Simulation summary

## La$_2$Ag$_3$ZnSn$_4$ [P$\bar{4}$m2]
r²SCAN results
field gradient Vzz (La): 5.51 ×10²¹ V/m²
field gradient's asymmetry (La): 0.23
quadrupole coupling size (La): 27.5 MHz
highest NQR line (La): 5.85 MHz
field gradient Vzz (Zn): -2.60 ×10²¹ V/m²
field gradient's asymmetry (Zn): 0.00

## LaCu3Cr4O12 [Im-3]
r2SCAN+U results
field gradient Vzz (La): 0.00 ×10²¹ V/m²
field gradient Vzz (Cu): -12.0 ×10²¹ V/m²
field gradient's asymmetry (Cu): 0.18
quadrupole coupling size (Cu): 63.7 MHz
highest NQR line (Cu): 32.0 MHz
field gradient Vzz (Cr): -0.96 ×10²¹ V/m²

## CaAcPuO6 [P-31c]
r2SCAN+U results
field gradient Vzz (Ca): 2.66 ×10²¹ V/m²
field gradient's asymmetry (Ca): 0.00
quadrupole coupling size (Ca): 2.63 MHz
highest NQR line (Ca): 0.563 MHz
field gradient Vzz (Ac): 3.43 ×10²¹ V/m²
field gradient's asymmetry (Ac): 0.00

## TiRhPdGa [I$\bar{4}$m2]
r²SCAN results
field gradient Vzz (Ti): -0.69 ×10²¹ V/m²
field gradient's asymmetry (Ti): 0.00
quadrupole coupling size (Ti): 4.12 MHz
highest NQR line (Ti): 0.883 MHz
field gradient Vzz (Rh): -2.81 ×10²¹ V/m²
field gradient's asymmetry (Rh): 0.00

## RhIr$_2$Ga$_8$ [C2/m]
r²SCAN results
field gradient Vzz (Rh): -6.26 ×10²¹ V/m²
field gradient's asymmetry (Rh): 0.66

## MgTiZn$_3$ [P$\bar{1}$]
r²SCAN results
field gradient Vzz (Mg): 0.72 ×10²¹ V/m²
field gradient's asymmetry (Mg): 0.49
quadrupole coupling size (Mg): 3.44 MHz
highest NQR line (Mg): 0.991 MHz
field gradient Vzz (Ti): -1.89 ×10²¹ V/m²
field gradient's asymmetry (Ti): 0.56

## CsIn$_3$F$_{10}$ [Pmma]
r²SCAN results
field gradient Vzz (Cs): -7.12 ×10²¹ V/m²
field gradient's asymmetry (Cs): 0.48
quadrupole coupling size (Cs): 0.590 MHz
highest NQR line (Cs): 0.123 MHz

## PrNiC$_2$ [Amm2]
r²SCAN results
field gradient Vzz (Ni): 2.33 ×10²¹ V/m²
field gradient's asymmetry (Ni): 0.19
quadrupole coupling size (Ni): 9.13 MHz
highest NQR line (Ni): 4.59 MHz
field gradient Vzz (C): -3.41 ×10²¹ V/m²
field gradient's asymmetry (C): 0.31

## K$_2$OsBr$_6$ [C2/m]
r2SCAN+rVV10 results
field gradient Vzz (K): -0.44 ×10²¹ V/m²
field gradient's asymmetry (K): 0.42
quadrupole coupling size (K): 0.635 MHz
highest NQR line (K): 0.327 MHz

## Ca$_2$Rh$_3$Sb [R$\bar{3}$m]
r²SCAN results
field gradient Vzz (Sb): -6.74 ×10²¹ V/m²
field gradient's asymmetry (Sb): 0.00
quadrupole coupling size (Sb): 88.5 MHz
highest NQR line (Sb): 26.6 MHz

## α-SnS
r2SCAN+rVV10 results
field gradient Vzz (Sn): -13.1 ×10²¹ V/m²
field gradient's asymmetry (Sn): 0.36
field gradient Vzz (S): -4.05 ×10²¹ V/m²
field gradient's asymmetry (S): 0.03
quadrupole coupling size (S): 6.80 MHz
highest NQR line (S): 3.40 MHz

## CsAgSb$_2$Cl$_8$ [P$\bar{1}$]
r2SCAN+rVV10 results
field gradient Vzz (Cs): 1.04 ×10²¹ V/m²
field gradient's asymmetry (Cs): 0.76
quadrupole coupling size (Cs): 0.086 MHz
highest NQR line (Cs): 0.017 MHz
field gradient Vzz (Ag): -14.7 ×10²¹ V/m²
field gradient's asymmetry (Ag): 0.51